Simulation summary

Formula  Symmetry  Method  Remark  ΔE_f [eV per atom]
CuFePCl  Pmm2  GGA-PBE  doubtful: it includes the strain energy of another functional's geometry  -0.09